DFT results

1. Sc3MgC4 (space group Immm, no. 71): r2SCAN formation energy -0.46 eV/atom
2. Mg2ZnAs2 (space group P3m1, no. 156): strained cells' levels (r2SCAN, without spin-orbit coupling) holes' deformation potential 3.2 eV
3. Fe7Ti3O15 (space group Cc, no. 9): r2SCAN+U largest atomic moment 3.93 μB, magnetisation 0.00 T, lead of parallel spins over the best other order -77 meV per magnetic atom
4. BiPd2Te2 (space group P63/mmc, no. 194): rev-vdW-DF2 formation energy -0.32 eV/atom
5. huntite-type CeSc3(BO3)4: r2SCAN shear modulus 50 GPa, Young's modulus 136 GPa
6. Ti6O2N (space group P-31m, no. 162): r2SCAN bulk modulus 204 GPa
7. MgFeTi4O10 (space group Amm2, no. 38), temperature: 300: r2SCAN (remark: without scattering by spins) lattice thermal conductivity in its best direction at 300 K by the Boltzmann equation in r2SCAN 7.63 W/(m K), mean lattice thermal conductivity with one isotope of each element at 300 K by the Boltzmann equation in r2SCAN 6.83 W/(m K), lattice thermal conductivity along a at 300 K by the Boltzmann equation in r2SCAN 6.06 W/(m K), lattice thermal conductivity along b at 300 K by the Boltzmann equation in r2SCAN 7.63 W/(m K), lattice thermal conductivity along c at 300 K by the Boltzmann equation in r2SCAN 6.74 W/(m K)
8. Zn4TeSe3 (space group P-43m): HSE06 calculated least direct gap 2.13 eV
9. CuMg2AlSe4 (space group I-42m, no. 121): DD-RSH-CAM with spin-orbit coupling calculated excess of the least direct gap over the band gap by DD-RSH-CAM 0.00 eV
10. Na3CrF6 (space group P21/c): r2SCAN+U bulk modulus 54 GPa
11. SrW2O6 (space group C2/m, no. 12): r2SCANh electronic permittivity 4.45, lowest optical vibration at Γ 112 cm⁻¹, highest vibration at Γ, with the longitudinal shift 822 cm⁻¹
12. BaAgTeF (space group P4/nmm, no. 129): r2SCAN+rVV10 density 6.65 g/cm³, energy above competing phases -57 meV/atom, cohesive energy 4.41 eV/atom
13. orthorhombic Ca2Ge: HSE06 complexity factor of the holes in HSE06 2.4, hole mass in HSE06, in the lightest direction 0.15 mₑ, hole mass in HSE06, in the heaviest direction 1.84 mₑ, least vertical distance from the holes' band to the next, near its edge, in HSE06 0.47 eV, assured complexity factor of the holes in HSE06 2.4, assured density-of-states mass of the holes in HSE06 0.68 mₑ
14. Sr3Al2P4 (space group C2/c, no. 15): phonons at Γ and the response to a field (r2SCAN+rVV10) static permittivity, as AMSET was given it 14.6, polar phonon's effective energy 32 meV
15. LiV3O8 (space group P21/m, no. 11): r2SCAN+rVV10 density 3.63 g/cm³, energy above competing phases -8 meV/atom, cohesive energy 5.81 eV/atom
16. K2Er2B2TeO10 (space group P21/c, no. 14): r2SCAN (remark: 4f moments left out) magnetic moment 0.00 μB/atom